Simulation summary

Compound; Case; Method; Remark; IR intensity per cell with the field normal to the surface [km/mol]
amorphous SiO₂ surface model (OH coverage = 4.1 nm⁻²); "band of the Si-O stretch of OH bonded to Si (mixed with the bend of OH bonded to Si; the 3rd highest in wavenumber of 3 such; one mode per cell) at the reacting site after the step O-H* + O-Ru(C5H5)* → (O)2Ru* + CpH (earlier: RuCp2 binds at O-H and loses Cp as CpH), 1.5 nm² per periodic cell"; rev-vdW-DF2; "not checked against measurements; one small patch, and a learned potential made the glass; the product may have lower forms"; 3.6